DFT results

the cotunnite-type CaH<sub>2</sub>(010) surface (5.3 Å thick layer) was studied in PET-MAD-S 1.6+D3(BJ) (machine-learned potential), where its surface energy per unit area equals 0.9 J/m^2. the orthorhombic Cu<sub>3</sub>Sn(100) surface (Pmmn, no. 59) (8.7 Å thick layer) was studied in PET-OMat-S (machine-learned potential), where its surface energy per unit area equals 1.0 J/m^2. the rhombohedral MnCu(11-20) surface (R-3m, no. 166) (7.7 Å thick layer) was studied in GGA-PBE (remark: not the ground state), where its surface energy per unit area equals 1.5 J/m^2. The (11-20) surface of Sc2GaAlN4 (P3m1) (6.6 Å film) was studied in PET-MAD-S 1.6 (machine-learned potential), where its surface energy per unit area equals 1.6 J/m^2. Within PET-OMAD-S (machine-learned potential), the monoclinic Al<sub>2</sub>Cu(001) surface (C2/m, no. 12) (9.0 Å thick layer) is found to have a surface energy per unit area of 0.8 J/m^2. the trigonal ZrTiNbN<sub>3</sub>(11-20) surface (P3m1, no. 156) (6.2 Å thick layer) was studied in GGA-PBEsol, where its surface energy per unit area equals 2.7 J/m^2. The (100) surface of AlPS4 (I-4) (8.3 Å film) was studied in GGA-PBEsol, where its surface energy per unit area equals 0.4 J/m^2. The (110) surface of Ni3Cu2 (I4/mmm) (7.0 Å film) was studied in EAM (force field), where its surface energy per unit area equals 2.8 J/m^2. The (11-20) surface of CoNiSi4 (R-3m) (7.6 Å film) was studied in GGA-PBE, where its surface energy per unit area equals 1.5 J/m^2. Within GGA-PBEsol, the tetragonal Mn<sub>2</sub>FeNi(110) surface (P4/mmm, no. 123) (8.0 Å thick layer) (remark: doubtful) is found to have a surface energy per unit area of 2.3 J/m^2. the rhombohedral Ca<sub>2</sub>NBr(11-20) surface (R-3m, no. 166) (5.5 Å thick layer) was studied in PBE+D4 (remark: doubtful: it includes the strain energy of another functional's geometry), where its surface energy per unit area equals 1.0 J/m^2. Within PBE+D3(BJ), the matlockite-type BaFI(100) surface (P4/nmm, no. 129) (4.6 Å thick layer) (remark: doubtful: it includes the strain energy of another functional's geometry) is found to have a surface energy per unit area of 0.3 J/m^2. the tetragonal TiNbC<sub>2</sub>(110) surface (P4/mmm, no. 123) (6.6 Å thick layer) was studied in GGA-PBE (remark: doubtful: it includes the strain energy of another functional's geometry), where its surface energy per unit area equals 1.5 J/m^2. the monoclinic AlGaO<sub>3</sub>(100) surface (17.7 Å thick layer) was studied in GGA-PBEsol (remark: doubtful: it includes the strain energy of another functional's geometry), where its surface energy per unit area equals 0.8 J/m^2. The (100) surface of TaIrSi2 (Pmn21) (4.1 Å film) was studied in GGA-PBEsol (remark: doubtful: it includes the strain energy of another functional's geometry), where its surface energy per unit area equals 1.6 J/m^2. The (0001) surface of C40 TaSi2 (P6422) (8.7 Å film) was studied in revPBE (remark: doubtful: it includes the strain energy of another functional's geometry), where its surface energy per unit area equals 2.2 J/m^2. the C40 VSi<sub>2</sub>(0001) surface (12.6 Å thick layer) was studied in r²SCAN (remark: doubtful: it includes the strain energy of another functional's geometry), where its surface energy per unit area equals 2.1 J/m^2. Within GGA-PBE, the (001) surface of BaSn (Cmcm) (9.4 Å film) is found to have a surface energy per unit area of 0.5 J/m^2. the rhombohedral NaBiS<sub>2</sub>(11-20) surface (R-3m, no. 166) (12.2 Å thick layer) was studied in PBE+D3(BJ) (remark: doubtful: it includes the strain energy of another functional's geometry), where its surface energy per unit area equals 0.8 J/m^2. The (100) surface of WMo5 (C2/m) (15.4 Å film) was studied in rev-vdW-DF2 (remark: doubtful: it includes the strain energy of another functional's geometry), where its surface energy per unit area equals 3.3 J/m^2. The (001) surface of TaW2 (Fmmm) (6.8 Å film) was studied in PET-OMat-S (machine-learned potential), where its surface energy per unit area equals 3.2 J/m^2. Within r²SCAN, the zinc-blende ZnSe(110) surface (6.0 Å thick layer) is found to have a surface energy per unit area of 0.5 J/m^2. In experiments on the (110) surface of ZnSe (F-43m), the surface energy is 0.6 J/m² ((110) face, fracture energy, fracture experiments). the tetragonal MgSc<sub>2</sub>Ga<sub>2</sub>(100) surface (P4/mbm, no. 127) (7.2 Å thick layer) was studied in DFT-LDA (remark: doubtful: it includes the strain energy of another functional's geometry), where its surface energy per unit area equals 1.6 J/m^2. Within GGA-PBEsol, the rock-salt LiI(110) surface (6.3 Å thick layer) is found to have a surface energy per unit area of 0.3 J/m^2. The (101) surface of RuNi (P4/mmm) (6.4 Å film) was studied in SevenNet-0 (machine-learned potential), where its surface energy per unit area equals 2.0 J/m^2. the body-centered tetragonal Sn(110) surface (I4/mmm, no. 139) (5.0 Å thick layer) was studied in GGA-PBE (remark: doubtful), where its surface energy per unit area equals 0.2 J/m^2. In the lab, Sn (I41/amd) shows a mean surface energy of 0.68 J/m² (solid at melting point). the zinc-blende GaP(110) surface (F-43m, no. 216) (7.8 Å thick layer) was studied in PET-OMAD-S (machine-learned potential), where its surface energy per unit area equals 0.9 J/m^2. When it is measured, the surface energy is 1.5 J/m² (single crystal, (110) face, indentation bend fracture). the α-W(111) surface (7.3 Å thick layer) was studied in LDA (VWN) (remark: doubtful: it includes the strain energy of another functional's geometry), where its surface energy per unit area equals 4.1 J/m^2. In experiments on W (Im-3m), the mean surface energy is 3 J/m². Within GGA-PBE, the rhombohedral Ge<sub>2</sub>Si<sub>3</sub>C<sub>3</sub>Sn<sub>2</sub>(11-20) surface (R3m, no. 160) (5.4 Å thick layer) is found to have a surface energy per unit area of 0.8 J/m^2. Within PET-OMat-S (machine-learned potential), the tetragonal In<sub>3</sub>As<sub>2</sub>Sb(100) surface (I-4m2, no. 119) (4.4 Å thick layer) is found to have a surface energy per unit area of 0.3 J/m^2. the orthorhombic ZrPtSi<sub>2</sub>(010) surface (Pmn2<sub>1</sub>, no. 31) (11.5 Å thick layer) was studied in rev-vdW-DF2 (remark: doubtful: it includes the strain energy of another functional's geometry), where its surface energy per unit area equals 1.9 J/m^2. The (110) surface of CsCl-type LiAg (Pm-3m) (17.6 Å film) was studied in PET-OMat-S (machine-learned potential), where its surface energy per unit area equals 0.6 J/m^2.